Calculated properties

Q: What does GGA-PBEsol give for neutral antisite calcium on the cadmium sublattice (Ca$_\text{Cd}$) in Cs$_2$CaCd$_2$Te$_4$ (space group C2/m, No. 12) (36-atom supercell, elemental reference states) (remark: doubtful: it relaxed to a cell whose proportions differ from the given one's by over 8%)?
A: The formation energy is -1.8 eV.

Task: estimate the HSE result for neutral antisite aluminum on the gallium sublattice (Al$_\text{Ga}$) in Fe$_6$Ga$_2$Al (space group C2/m, No. 12) (27-atom supercell, elemental reference states) (remark: doubtful: it includes the strain energy of another functional's geometry).
Answer: formation energy -0.2 eV

Q: What does r²SCAN give for a neutral Ni vacancy in Hf3Ni4Si4 (space group Immm) (33-atom cell, from the pure elements)?
A: The formation energy is 2.1 eV.

Task: estimate the GGA-PBEsol result for a neutral missing vanadium atom (Va$_\text{V}$) (site 2 of 3) in V$_3$W$_3$N$_4$ (space group P4mm, No. 99) (40-atom supercell, elemental reference states).
Answer: formation energy 2.4 eV

Q: What does GGA-PBEsol give for neutral antisite rhodium on the palladium sublattice (Rh$_\text{Pd}$) in RhPd$_2$In$_4$ (space group I4/mmm, No. 139) (28-atom supercell, elemental reference states)?
A: The formation energy is 0.1 eV.

Q: What does GGA-PBEsol give for neutral antisite yttrium on the rhodium sublattice (Y$_\text{Rh}$) in Y$_3$Rh$_2$AgIn$_3$ (space group P31m, No. 157) (27-atom supercell, elemental reference states)?
A: The formation energy is 2.3 eV.

Q: What does GGA-PBEsol give for a neutral missing palladium atom (v$_\text{Pd}$) in BaPdP (space group P$\bar{6}$m2, No. 187) (24-atom supercell, elemental reference states)?
A: The formation energy is 1.4 eV.

Task: estimate the vdW-DF2 result for a neutral Cd vacancy (next to 4 Se) in MgCd5S2Se4 (space group R3) (24-atom cell, from the pure elements) (remark: doubtful: it includes the strain energy of another functional's geometry).
Answer: formation energy 2.6 eV

Task: estimate the r²SCAN+SOC result for neutral antisite palladium on the gold sublattice (Pd$_\text{Au}$) in Pd$_5$Au$_2$Cu (space group I4/mmm, No. 139) (32-atom supercell, elemental reference states) (remark: doubtful: it includes the strain energy of another functional's geometry).
Answer: formation energy 0.3 eV

Task: estimate the GGA-PBEsol result for a neutral missing arsenic atom (v$_\text{As}$) (site 1 of 4) in Ga$_6$AlP$_3$As$_4$ (space group Cm, No. 8) (42-atom supercell, elemental reference states).
Answer: formation energy 2.9 eV

Task: estimate the GAM result for a neutral O vacancy in Ba2CdTeO6 (space group R-3) (30-atom cell, from the pure elements) (remark: doubtful: it includes the strain energy of another functional's geometry).
Answer: formation energy 2.9 eV

Task: estimate the GGA-PBEsol result for the neutral carbon self-interstitial (C$_\text{i}$) in Ti$_6$CO$_2$ (space group Pnnm, No. 58) (36-atom supercell, elemental reference states) (remark: doubtful: a label or description may not fit the structure that was computed).
Answer: formation energy -1.5 eV

Task: estimate the HSE result for neutral helium in an interstitial position (He$_\text{i}$) in Ca$_5$Ga$_2$Al (space group Fmmm, No. 69) (32-atom supercell, elemental reference states) (remark: doubtful: it includes the strain energy of another functional's geometry).
Answer: formation energy 0.6 eV

Q: What does HSE give for a neutral Pd-on-Cu antisite (site 3 of 3) in PdCu6 (space group R-3m) (28-atom cell, Cu-rich) (remark: doubtful: it includes the strain energy of another functional's geometry)?
A: The formation energy is -0.1 eV.

Q: What does HSE give for a neutral missing gallium atom (v$_\text{Ga}$) (next to 4 P) in In$_2$Ga$_2$P$_3$As (space group Amm2, No. 38) (32-atom supercell, elemental reference states) (remark: doubtful: it includes the strain energy of another functional's geometry)?
A: The formation energy is 5.3 eV.

Q: What does BEEF-vdW give for a neutral missing titanium atom (v$_\text{Ti}$) (6-fold site) in Ti$_7$Co$_6$ (space group R$\bar{3}$m, No. 166) (52-atom cell, Co-rich growth conditions) (remark: doubtful: it includes the strain energy of another functional's geometry)?
A: The formation energy is 1.4 eV.

Task: estimate the r²SCAN result for a neutral missing antimony atom (v$_\text{Sb}$) in Cs$_2$TiSb$_2$ (space group Ibam, No. 72) (30-atom supercell, elemental reference states).
Answer: formation energy 2.7 eV

Task: estimate the HSE result for a neutral Sb vacancy (site 1 of 3) in InGa4P2Sb3 (space group R3m) (30-atom cell, from the pure elements) (remark: doubtful: it includes the strain energy of another functional's geometry).
Answer: formation energy 3.4 eV

Task: estimate the mBEEF result for the neutral actinium self-interstitial (Ac$_\text{i}$) in AcHgO$_6$I (space group P312, No. 149) (27-atom supercell, elemental reference states) (remark: doubtful: it includes the strain energy of another functional's geometry).
Answer: formation energy -2.5 eV

Task: estimate the r²SCAN+D3(BJ)-ATM+SOC result for neutral carbon in an interstitial position (C$_\text{i}$) in Ti$_3$Pt$_2$PdZnIn$_2$ (space group Amm2, No. 38) (27-atom supercell, elemental reference states) (remark: doubtful: it includes the strain energy of another functional's geometry).
Answer: formation energy 1.0 eV

Task: estimate the HSE result for a neutral missing scandium atom (v$_\text{Sc}$) (3-fold site) in Sc$_3$C$_2$ (space group P$\bar{3}$m1, No. 164) (35-atom cell, C-rich growth conditions) (remark: doubtful: it includes the strain energy of another functional's geometry).
Answer: formation energy 4.6 eV

Q: What does HSE give for a neutral Zn interstitial in CaPt2ZnSi (space group P4/nmm) (30-atom cell, from the pure elements) (remark: doubtful: it includes the strain energy of another functional's geometry)?
A: The formation energy is 1.8 eV.

Q: What does r²SCAN+D3(BJ) give for the neutral tin self-interstitial (Sn$_\text{i}$) in SnPtS$_4$ (space group P$\bar{3}$m1, No. 164) (36-atom supercell, elemental reference states)?
A: The formation energy is 1.4 eV.

Q: What does GGA-PBEsol give for the neutral nickel self-interstitial (Ni$_\text{i}$) in α-K$_3$NiO$_2$ (24-atom supercell, elemental reference states)?
A: The formation energy is 1.3 eV.

Task: estimate the r²SCAN+D3(BJ)-ATM result for a neutral missing platinum atom (v$_\text{Pt}$) in Ca$_3$Pt$_2$Rh$_2$Ge$_4$ (space group Immm, No. 71) (33-atom supercell, elemental reference states) (remark: doubtful: it includes the strain energy of another functional's geometry).
Answer: formation energy 2.1 eV

Task: estimate the MACE-MPA-0 (machine-learned potential) result for a neutral O vacancy (4-fold site) in LaLuO3 (space group P63/mmc) (30-atom cell, from the pure elements).
Answer: formation energy 4.9 eV

Q: What does r²SCAN give for neutral antisite tin on the gold sublattice (Sn$_\text{Au}$) (9-fold site) in BaAu$_2$AlSn (space group P4/nmm, No. 129) (30-atom supercell, elemental reference states) (remark: doubtful: a label or description may not fit the structure that was computed)?
A: The formation energy is 0.8 eV.

Q: What does GGA-PBEsol give for a neutral missing zirconium atom (v$_\text{Zr}$) in Zr$_6$CN$_2$ (space group P$\bar{3}$1m, No. 162) (27-atom supercell, elemental reference states)?
A: The formation energy is 4.0 eV.

Task: estimate the HSE result for a neutral missing magnesium atom (v$_\text{Mg}$) in Mg$_2$Ga$_5$ (space group I4/mmm, No. 139) (28-atom cell, Mg-rich growth conditions) (remark: doubtful: it includes the strain energy of another functional's geometry).
Answer: formation energy 1.0 eV

Q: What does r²SCAN+SOC give for neutral xenon in an interstitial position (Xe$_\text{i}$) in Hf$_5$IrGa$_2$ (space group Fmmm, No. 69) (32-atom supercell, elemental reference states) (remark: doubtful: it includes the strain energy of another functional's geometry)?
A: The formation energy is 7.9 eV.

Task: estimate the TM result for neutral antisite yttrium on the palladium sublattice (Y$_\text{Pd}$) (next to 3 Tl and 6 Y) in YPdTl (space group P31m, No. 157) (27-atom supercell, elemental reference states) (remark: doubtful: it includes the strain energy of another functional's geometry).
Answer: formation energy 2.8 eV

Task: estimate the HSE result for neutral sulfur in an interstitial position (S$_\text{i}$) in InGaZnO$_4$ (space group R3m, No. 160) (28-atom supercell, elemental reference states) (remark: doubtful: it includes the strain energy of another functional's geometry).
Answer: formation energy 4.4 eV